formula; space group; case; theory; remark; result
gas-phase dissociative ionization e⁻ + SnMe3Br → SnMe3 + Br⁺ + 2 e⁻; -; -; r²SCAN-D4//ωB97X-D3(BJ); not checked against measurements; thermochemical threshold Eth(0 K) 15.50 eV
wurtzite GaN alloyed with Mg and Ti at 16.7% and 16.7% of the cation sites, respectively; -; stress-free, one quasi-random Ga32Mg8Ti8N48 cell, single domain; DFT (r2SCAN); not checked against measurements; "e33 piezoelectric coefficient 1.07 C/m²; e31 piezoelectric coefficient -0.40 C/m²; e15 piezoelectric coefficient -0.21 C/m²; thin-film piezoelectric stress constant e31,f (clamped) -0.80 C/m²"
ion-pair production in the gas phase (e + C2F5Cl → CF3CFCl⁺ + F⁻ + e); -; parent molecule: chloropentafluoroethane; r²SCAN-D4//ωB97X-D3(BJ); not checked against measurements; thermochemical threshold Eth(0 K) 10.51 eV
the Σ5 (670)/(9-20)[001] asymmetric tilt grain boundary in fcc Al; -; -; RPBE; the same calculation in r2SCAN missed its lab check; grain-boundary energy, γGB 0.524 J/m²
amorphous Si3N4 surface with 4.3 NH2 nm⁻² and 4.3 NH nm⁻²; -; "reaction N-H* + MoO2Cl2 → N-MoO2Cl* + HCl at a full inhibitor layer of trichloro(propyl)silane (bound by Si(nPr)Cl3 + H* → SiC3H7Cl2* + HCl; 2.6 per nm²), less one molecule per cell,, 1.16 nm² cell"; rev-vdW-DF2//r²SCAN+rVV10; "not checked against measurements; its edge-sharing tetrahedra may be unusually reactive; one patch of a glass that a learned potential made; the slab has a lower form"; ΔEr for non-interacting reactants going to non-interacting products 0.30 eV
reaction BOCH(CH2N(CH3)2)(CH3)* → dmap* + B* on Ni(111); -; dmap: 1-dimethylamino-2-propoxide; rev-vdW-DF2; not checked against measurements; energy change of the surface reaction, each species adsorbed on its own 1.35 eV
amorphous Ga-Zn oxide (Ga:Zn = 2:1); -; "O atom (bonded to 2 Ga and 1 Zn; 3.61 Å from the defect) at interstitial H (charge -1; as a hydroxyl; nearest metals Zn at 2.4 Å, Zn at 2.5 Å, Zn at 2.6 Å, Zn at 2.8 Å and Ga at 2.8 Å)"; LAK on r²SCAN geometries; "such values missed their lab check; a learned potential made the glass; metals trap two of the electrons, and in HSE06 such forms are almost never as stable as charge +1; includes a lasting rearrangement of the glass"; electric quadrupole coupling constant C_Q of the O-17 nucleus 3.89 MHz
cubic SrTiO3; Pm-3m; C on Sr's site; DD-RSH-CAM; -; "(0/2+) charge transition level above the VBM 4.04 eV; (0/2+) charge transition level below the CBM 0.23 eV"
WSi2; I4/mmm; free-standing 1.14 nm thick (110) film, 5 atomic layers; PBEsol on rescaled r²SCAN geometries; this method missed its lab check on elements' work functions; WF 4.37 eV
2H-tungsten diselenide; -; (H_i–H_i) defect complex, 2H polytype, at the measured lattice, charge 0, Ci but nearly C2h symmetry; RPBE; -; length of the defect's H-H bond 0.754 Å
vacancy-compensated Ga-doped Pca2₁ ZrO2, Ga on 6.25% of cation sites and vacancies on 1.56% of O sites; -; (001) film at -2% biaxial strain, one quasi-random Zr30Ga2O63 cell, single domain, axis 1 the long one and 3 along the polarization as counted from fluorite; r²SCAN+rVV10; not checked against measurements; "elastic tensor component C11 394 GPa; elastic tensor component C22 398 GPa; elastic tensor component C33 419 GPa; elastic tensor component C23 151 GPa; elastic tensor component C13 123 GPa; elastic tensor component C12 186 GPa"
the aqueous cleavage of the Si-Cl bond of Si(OH)3-Cl by acid hydrolysis with H3O⁺; -; 3 further explicit waters, etchant at 1 mol/L, associative path; PBE0-D3(BJ)/SMD//B3LYP-D4; "this method missed its lab check; probably too high, as the hydronium must stay beside the bond"; "free energy of the pre-reaction complex with respect to the isolated reactants at 25 °C 25.3 kJ mol⁻¹; Gibbs free energy of the first transition state (Si-O bond formation) relative to the separated reactants at 25 °C 67.0 kJ mol⁻¹; ΔG of the adduct intermediate with respect to the separate reactants at 25 °C 59.3 kJ mol⁻¹; G_rel of transition state 2 (H transfer and Si–Cl bond rupture, 25 °C, zero at the isolated reactants) 54.2 kJ mol⁻¹; relative Gibbs energy of the post-reaction complex (25 °C, separated reactants as zero) 21.8 kJ mol⁻¹"
otherwise H-saturated 2×1 Si0.25Ge0.75(001) surface; -; band of the umbrella of GeH3 bonded to Si (2 modes per cell) at the reacting site after the step Ge2H6(g) → GeH3* + GeH3* (at the two atoms of one dimer (bare Si and bare Si)), 2.5 nm² cell; DFT (PBEsol); "not checked against measurements; the product may have lower forms; rough, from few k-points"; IR intensity per cell summed over both in-plane directions 260 km/mol
monoclinic HfO2; P21/c; Ti on Hf's site, charge +1, spin 1/2, about C1 symmetry, nucleus: O with 3 Hf at 2.05 to 2.12 Å, 2.73 Å from the atom with the most spin; DD-PBE0 on HSE06 geometries; -; "Fermi contact hyperfine coupling a_iso of ¹⁷O -2.21 MHz; ¹⁷O dipolar hyperfine coupling T (A∥ = a_iso + 2T) -4.20 MHz; CQ(¹⁷O) -0.59 MHz; ∫(ρ↑ − ρ↓) dV over the atom's Voronoi cell 0.022 electrons"
diamond cubic silicon; -; (V_Si–In_Si) defect complex, charge -2, spin 1/2, about C2h symmetry, nucleus: In with 6 Si at 2.81 to 2.83 Å, part of the defect, 2.83 Å from the atom with the most spin; PBEsol on HSE06 geometries; -; ∫(ρ↑ − ρ↓) dV over the atom's Voronoi cell 0.014 electrons
the gas-phase dissociative ionization e⁻ + AlH2F → AlHF + H⁺ + 2 e⁻; -; -; PBE0-D3(BJ)//ωB97X-D3(BJ); not checked against measurements; thermochemical threshold Eth(0 K) 17.01 eV
gas-phase insertion reaction of SiCl2 with RhCl(CO)2 giving Rh(SiCl3)(CO)2; -; -; ωB97X-D3(BJ); -; "charge on the rhodium centre in the product by Hirshfeld partitioning 0.06 e; charge on the silicon centre in the product by Hirshfeld partitioning 0.20 e"
an isolated pair of neutral Mo and Rh atoms; -; lowest electronic state found, relative to the separate atoms; scalar-relativistic MP2; "not checked against measurements; less sure, as one determinant describes the pair poorly"; "interaction potential at an internuclear distance of 1 Å 184.3 eV; interaction potential at an internuclear distance of 2 Å -2.485 eV"
CCN* → CN* + C* on Si-terminated Mo3Si(110); -; -; RPBE//rev-vdW-DF2; not checked against measurements; energy change of the surface reaction, each species adsorbed on its own 1.03 eV
gamma-InSe; R3m; N on Se's site, on the 3a site with 3 In neighbours at a mean 2.65 Å; r²SCAN+rVV10 with HSE06 band edges; "may be too deep; only probably shallow; this method missed its lab check"; "(1−/0) charge transition level above the VBM 0.17 eV; (1−/0) charge transition level below the CBM 0.98 eV"
niobium trialuminide; I4/mmm; Ni_Al, the 4d Al site, D022 structure; LAK + defect scattering theory; "not checked against measurements; only the initial slope, as a whole at.% may add far less"; orientationally averaged specific residual resistivity (dilute limit) 156 μΩ cm per at.%
amorphous InGaZnO4 (cooled at 270 K/ps); -; "In atom (bonded to 6 O; to 5 O without the defect; 3.96 Å from the defect) at interstitial H (charge +1; as a hydroxyl; nearest metals Ga at 2.4 Å, Zn at 2.6 Å, Ga at 2.6 Å, In at 2.7 Å and In at 2.7 Å)"; LAK on r²SCAN geometries; "such values missed their lab check, which had only other elements; a learned potential made the glass"; nuclear quadrupole interaction constant C_Q(¹¹⁵In) 255 MHz
the aqueous equilibrium [MoO3(OH)]⁻ + C2H4O2 ⇌ [MoO3(C2H3O2)]⁻ + H2O; -; ligand, in any protonation state: acetate; ωB97M-V/C-PCM//B3LYP-D4 with no outer waters; not checked against measurements, and ωB97M-V/SMD's mean absolute error on binding constants is 8.1 log units; log_10 K (25 °C) -1.2
conversion of adsorbed Mo(NH2)I4 to adsorbed Mo(HI)(NH)I3 on Mo/N-terminated β-Mo2N(001); -; -; harmonic transition-state theory on RPBE//rev-vdW-DF2; "the program warned about an electronic state; only an estimate, as no saddle converged"; common logarithm of the rate constant of the back reaction in s⁻¹ at 300 °C 11.7
process e⁻ + Ti(NH3) → Ti⁻ + NH3 (DEA, gas phase); -; -; r²SCAN-D4//ωB97X-D3(BJ); not checked against measurements; thermochemical threshold Eth(0 K) 0.13 eV
gaseous SnH2(NCO); -; name: dihydrido(isocyanato)tin; ωB97M-V//ωB97X-D3(BJ); not checked against measurements; adiabatic electron affinity (EA_a) 2.68 eV
wurtzite gallium nitride; -; Ga_N, charge +1, spin 3/2, about C3v symmetry, nucleus: Ga with 4 N at 1.92 to 1.95 Å, 4.99 Å from the atom with the most spin, mean of 6 alike; PBEsol on HSE06 geometries; -; "⁶⁹Ga quadrupole coupling constant -7.52 MHz; ∫(ρ↑ − ρ↓) dV over the atom's Voronoi cell 0.010 electrons"
pristine (100) facet of Cu; -; ordered monolayer of the phosphonic acid C12H27O3P (R-PO(OH)2 → RPO3* + H2, R = dodecyl), 4.51 molecules per nm², 2 per cell; optB88-vdW on rev-vdW-DF2 geometries; not checked against measurements; per-molecule reaction energy ΔEr (from the uncoated surface and gaseous reactant, ΔEr < 0 favorable) -2.45 eV
the gas-phase reaction InBr → In + Br; -; -; ωB97M-V//PBE0-D3(BJ); "not checked against measurements; spin-orbit coupling is treated only roughly"; "bond-breaking enthalpy at 298 K 363.7 kJ mol⁻¹; ΔG_rxn at 298 K and 1 bar 337 kJ mol⁻¹; ΔG_rxn at 500 K and 1 bar 319 kJ mol⁻¹; ΔG_rxn at 700 K and 1 bar 300 kJ mol⁻¹"
titanium nitride; Fm-3m; in biaxial tension in (111), equal strains in the plane, free along its normal; DFT (r2SCAN); past the first instability in r2SCAN; separation of the titanium–nitrogen neighbours most extended by the load when biaxially strained by 20% 2.310 Å
gallium arsenide; F-43m; Cr_Ga substitutional defect at a 30° Shockley partial with As core, Burgers vector 1/6⟨112⟩, line along ⟨110⟩, glide plane (111), core structure: glide set, with its core atoms paired along the line, one defect per 16.0 Å of line; DFT (r2SCAN); "this method missed its lab check in Si; includes the potential of a charged line, which depends on the cell"; binding energy to the dislocation in charge state -1 (positive = attractive) 1.09 eV
a shorted capacitor of wurtzite GaN (0001) between Re(0001) electrodes; -; 8 cation planes thick, hcp Re strained to fit the film, abrupt single-domain model; RPBE on r²SCAN+rVV10 geometries; "the same calculation in HSE06 missed its lab check; a band edge may be pinned at the Fermi level; in GaN, electron barriers came out too high and hole barriers too low"; "Schottky barrier for electrons ΦBn (P away from the contact) 0.15 eV; n-type Schottky barrier with polarisation pointing towards the interface 1.04 eV; φBp at the interface where P points from the electrode into the film 1.84 eV; Schottky barrier for holes ΦBp (P toward the contact) 0.95 eV"